Simulation summary

Calculations on P42/nmc tetragonal HfO₂, La on 12.5% of cation sites, compensating O vacancies on 3.12% of O sites (clamped to the polar phase's (111) plane at 0% biaxial strain, in its own lowest orientation, one quasi-random Hf28La4O62 cell) with r²SCAN+rVV10 (remark: not checked against measurements; the tetragonal cell is distorted, and is tetragonal only on average; nearer to cubic than to tetragonal) yield a min(a_pc, b_pc, c_pc) of 5.134 Å, a middle pseudocubic lattice parameter of 5.152 Å and a maximum pseudocubic lattice parameter of 5.184 Å. Calculations on one H2 molecule in densified SiO₂ glass with r²SCAN on r²SCAN+rVV10 geometries (remark: not checked against measurements; the glass is a bond-switching model) yield a 5-cell median of the bottleneck energy on the easiest permeation path through the glass, relative to the permeant in vacuum of 0.80 eV and a median E_a for diffusion (highest transition state on the easiest route through the glass vs. the most stable site, n = 5 cells) of 0.79 eV. With r²SCAN + Kubo-Greenwood on PBEsol geometries, we obtain for randomly distributed Si_Ti substitutional defects in hexagonal titanium (space group P6₃/mmc) (3.1 per 100 lattice sites, atoms at rest, averaged over directions) (remark: not checked against measurements) a residual resistivity ρ_0 of 66.7 micro-ohm cm and a residual electrical resistivity normalized by defect concentration of 21 μΩ cm per % of sites. Calculations on the nearest metal to an H on metal at interstitial H (charge -1) in InGaZnO₄ (amorphous) with r²SCAN ΔSCF (remark: not checked against measurements; a learned potential made the glass; without the cell's charged background, about 0.2 eV higher per unit of positive charge; some sites aren't minima in HSE06; some sites include a lasting rearrangement of the glass; most sites probably have a lower form) yield a Ga 2p core-level shift (CLS) averaged over 17 Ga sites and referenced to the mean Ga binding energy in the defect-free film of -0.18 eV, a lowest Ga 2p binding energy shift among 17 Ga sites with respect to the Ga average in the defect-free film of -0.47 eV, a shift in Ga 2p core-electron binding energy (ΔCEBE) from the Ga average of the film without defects, maximum of 17 gallium sites of 0.47 eV, a chemical shift of the Ga 2p binding energy with respect to its average in the defect-free film, averaged over the 8 Ga atoms bound to 3 O and 1 H of -0.07 eV and a chemical shift of the Ga 2p binding energy with respect to its average in the defect-free film, averaged over the 7 Ga atoms bound to 4 O and 1 H of -0.24 eV. Calculations on an adlayer of EtCp on Si-terminated NiSi2(111) (1.15 nm² cell) with RPBE//rev-vdW-DF2 (remark: not checked against measurements) yield a mean formation energy per adsorbate at 0.9 per nm², against CH₄(g) and H₂(g) of 8.25 eV, a mean formation energy per adsorbate at 1.7 per nm², against CH₄(g) and H₂(g) of 8.39 eV, a mean formation energy per adsorbate at 2.6 per nm², against CH₄(g) and H₂(g) of 8.30 eV, a mean formation energy per adsorbate at 3.5 per nm², against CH₄(g) and H₂(g) of 8.56 eV, a mean formation energy per adsorbate at 4.3 per nm², against CH₄(g) and H₂(g) of 8.83 eV and a mean formation energy per adsorbate at 5.2 per nm², against CH₄(g) and H₂(g) of 9.46 eV. Calculations on Pca2₁ HfO₂ ((011) film at +1% biaxial strain) with r²SCAN+rVV10 yield a ρ of 10.436 g/cm3 and an ω_eff of the polar phonons of 301 cm⁻¹. Calculations on the interstitial-interstitial H–O complex in cubic copper (space group Fm-3m) (108-site supercell, 2.64 Å apart, sharing 2 host neighbours, H beside 6 Cu, O beside 6 Cu) with DFT (r2SCAN) yield a change in total relaxation volume on association of the two defects of -0.1 Å^3, a max. displacement of a matrix atom of 0.20 Å, a QTAIM atomic charge q(H) of -0.29 e, a minimum H-Cu distance of 1.78 Å, a QTAIM atomic charge q(O) of -1.15 e and a minimum O-Cu distance of 1.96 Å. Calculations on the reaction O-H* + MoO2Cl2 → O-MoO2Cl* + HCl on OH-passivated 4H-SiC(0001) (one Si–OH bond per topmost Si) (0.98 nm² cell, gas at 10 Pa) with transition-state theory on ωB97M-V//r²SCAN+rVV10 (remark: r2SCAN+rVV10 missed its lab check on sticking probabilities; a higher saddle may lie on the way; a lower path may exist; on the hexagonally stacked one of this polytype's two terraces) yield a log10(k_−1/s⁻¹) for the reverse step at 250 °C of -0.7. Calculations on the carbon-vacancy pair (C_O–V_O) in anatase titanium dioxide (in the lowest form on its migration path) with hybrid DFT (HSE06) (remark: a rival form or path lies close; not checked against measurements) yield a lowest principal elastic dipole moment at charge 0 (positive sign: defect expands the lattice) of 6.5 eV, a P_2 (q = 0), elastic dipole tensor eigenvalue with P_1 ≤ P_2 ≤ P_3 (positive for expansion) of 10.8 eV and a maximum eigenvalue of the elastic dipole tensor P_ij for q = 0 (positive = expansive) of 12.6 eV. Calculations on the band of the antisymmetric Si-Cl stretch of Cl bonded to Si (one mode per cell) at the reacting site after the step Si-H* + Si(nPr)Cl3 → Si-Si(nPr)Cl2* + HCl on H-terminated Si(100)-(2×1) (one H per dimer atom) (1.2 nm² cell) with r²SCAN+rVV10 (remark: the product may have lower forms) yield an average length of the stretching bonds of 2.069 Å and a Cartesian force constant of the bonded pair projected onto the bond axis of 13.0 eV/Å². Calculations on Y2Au2In (space group P4/mbm) (r2SCAN structure) with r²SCAN + Boltzmann transport with a constant relaxation time (remark: this method missed its lab check on Hall coefficients for a constant mean free path; the mean Hall coefficient's sign depends on the scattering that is assumed; so anisotropic that a polycrystal's value can lie far from the mean) yield an ordinary Hall coefficient for B ∥ a and ω_cτ ≪ 1 at 295 K (R_H < 0 for electrons) of -0.926 ×10⁻¹⁰ m³/C, an ordinary weak-field Hall coefficient at 295 K with the field along the c axis (negative for electron-like carriers) of -2.48 ×10⁻¹⁰ m³/C and an ordinary R_H at 295 K (low-field limit, directional average, negative if electron-like) of -1.45 ×10⁻¹⁰ m³/C. Calculations on an isolated MgO(110) slab of 10 cation planes built from the B1 (Fm-3m) phase (2×2 cell, with 7 H2O taken up on each face per 50 Å² cell) with PBEsol on r²SCAN+rVV10 geometries (remark: not checked against measurements; some molecules are loosely bound and turn easily; sensitive to the arrangement of H) yield an absolute value of the vacuum-level discontinuity across the film of 0.01 eV. Calculations on tetragonal (P42/nmc) HfO2 with Gd on 6.25% of the cation sites, Si on 3.12% of the cation sites and compensating vacancies on 1.56% of the O sites (stress-free, one quasi-random Hf29Gd2SiO63 cell) with DFT (r2SCAN) (remark: the same calculation in r2SCAN+rVV10 missed its lab check; the tetragonal cell is distorted, and is tetragonal only on average) yield an energy relative to the polar orthorhombic Pca2_1 phase of -9.9 meV per formula unit. Calculations on a Ga atom (bonded to 4 O at 1.83 to 1.92 Å) (the lower in coupling of 2 such) in amorphous In-Ga-Zn-O (In:Ga:Zn = 1:3:6) (defect-free, quenched sample 1) with HSE06 on r²SCAN geometries (remark: such values missed their lab check; a learned potential made the glass) yield a ⁷¹Ga quadrupole coupling constant (C_Q) of 13.5 MHz. Calculations on an O atom (bonded to 2 In, 1 Ga and 1 Zn at 1.92 to 2.40 Å) in amorphous In-Ga-Zn-O (In:Ga:Zn = 5:1:6) (defect-free, quenched sample 4) with LAK on r²SCAN geometries (remark: such values missed their lab check; a learned potential made the glass) yield a C_Q(¹⁷O) of -2.48 MHz. Calculations on the reaction [C4H9S]* + Ru(EtCp)(dmpd) → dmpd* + [C4H9S]Ru(EtCp) (Ru(EtCp)(dmpd) = (2,4-dimethylpentadienyl)(ethylcyclopentadienyl)ruthenium) at a full inhibitor layer of butanethiol (bound by BuSH → C4H9S* + ½ H2; 5.6 per nm²), less one molecule per cell, on clean TiN(100) surface (1.78 nm² cell, gas at 10 Pa) with transition-state theory on r²SCAN+rVV10 (remark: not checked against measurements; from a constrained structure, not a true saddle; its electronic state is in doubt; the reference layer relaxed to a lower form; with estimated vibrations) yield an Arrhenius activation energy for reaction from the adsorbed state (250 °C) of 5.73 eV, a log10 of the first-order pre-exponential factor for reaction of the adsorbed species in s⁻¹ at 250 °C of 13.6 and a log10 of the rate constant from the adsorbed state in s⁻¹ at 250 °C of -41.6. With PBE0-D3(BJ), we obtain for the gas-phase reaction Ge(SiMe3)4 → Ge(SiMe3)3 + SiMe3 a Ge-L bond length in the reactant (L = leaving ligand, bound through Si) of 2.376 Å, a total Wiberg-Mayer bond order to the leaving ligand of 0.92, a compliance-based force constant of the bond that breaks of 153 N/m, a QTAIM charge of the leaving ligand in the reactant of 0.19 e and a vertical electronic dissociation energy (unrelaxed fragments) of 316 kJ/mol. Calculations on gaseous Zr(NHEt)(NMe2)3 with PBE0-D3(BJ) yield a permanent electric dipole moment of 0.51 D, an energy of the highest-lying occupied molecular orbital of -5.76 eV, a computed HOMO–LUMO gap of 5.46 eV, a zero-point correction of 852.7 kJ/mol, a standard-state entropy at 298 K of 632 J/(mol K) and a wavenumber of the strongest IR-active mode in the harmonic approximation of 2961 cm⁻¹. Calculations on the reactant complex of the gas-phase ligand exchange MoO2I2 + SiH3N(CH3)2 → MoO2(N(CH3)2)I + SiH3I (singlet) with PW6B95-D3(BJ)//ωB97X-D3(BJ) (remark: not checked against measurements) yield a relative enthalpy ΔH at 298 K (isolated reactants taken as zero) of -46.6 kJ/mol. Calculations on heavily doped β-Ga₂O₃ (C2/m) in which Ti occupies 2.5% of the Ga positions (N_Ti = 9.5×10²⁰ cm⁻³) (periodic array of neutral dopants, site beside 6 O, at the undoped r2SCAN lattice, no spin-orbit coupling) with TASK on r²SCAN geometries (remark: not checked against measurements) yield a Ti contribution to the conduction band minimum of 1.8 % and a spin splitting at the bottom of the conduction band (E_minority − E_majority) of 0.006 eV. With rev-vdW-DF2, we obtain for an adlayer of TiCp on Si/Ti-terminated C54-TiSi2(131) (axes a < b < c) (1.11 nm² cell) (remark: not checked against measurements) an average formation energy per adsorbed species at 0.9 per square nanometre, referred to solid titanium and the gases CH₄ and H₂ of 3.44 eV, an average formation energy per adsorbed species at 1.8 per square nanometre, referred to solid titanium and the gases CH₄ and H₂ of 3.40 eV, an average formation energy per adsorbed species at 2.7 per square nanometre, referred to solid titanium and the gases CH₄ and H₂ of 3.35 eV, an average formation energy per adsorbed species at 3.6 per square nanometre, referred to solid titanium and the gases CH₄ and H₂ of 3.64 eV and an average formation energy per adsorbed species at 4.5 per square nanometre, referred to solid titanium and the gases CH₄ and H₂ of 4.07 eV. With transition-state theory on rev-vdW-DF2//r²SCAN+rVV10, we obtain for Mo(CO)6 adsorbed on a full inhibitor layer of 2,2,6,6-tetramethyl-3,5-heptanedione (enol) (bound by Hthd + OH* → C11H19O2* + H2O; 1.8 per nm²) on amorphous Al₂O₃ surface bearing 7.2 OH groups per nm² (1.11 nm² cell, gas at 10 Pa) (remark: not checked against measurements; one patch of a glass that a learned potential made; the slab has a lower form; with estimated vibrations) a log10 of the equilibrium fractional coverage by the intact molecule at 250 °C, ignoring reactions of -10.2. Calculations on the reaction Ge-H* + MoO2Cl2 → Ge-Cl* + MoHO2Cl (ligand's swap with surface hydrogen) on H-terminated Ge(100)-(2×1) with one H per dimer atom (1.28 nm² cell) with transition-state theory on HSE06-D3(BJ)//r²SCAN+rVV10 with a ωB97M-V cluster correction (remark: not checked against measurements; the products lie above the transition state) yield a log10 of the rate constant in s⁻¹ from the adsorbed state at 300 °C of 4.2 and a log10 of the rate constant in s⁻¹ from the adsorbed state at 400 °C of 5.4. With DFT (r2SCAN), we obtain for interstitial oxygen in amorphous gallium zinc oxide (Ga:Zn = 1:5) (charge 0, as a peroxide ion, with O bonded to Zn at 1.93 Å, Zn at 2.08 Å, and O bonded to Zn at 1.94 Å, Zn at 1.98 Å) (remark: a learned potential made the glass) an internuclear separation of the bonded O–O pair of 1.512 Å, a harmonic frequency of the defect's highest localized mode with the host clamped of 836 cm⁻¹ and an average partial charge of that oxygen from Bader analysis of -0.71 e.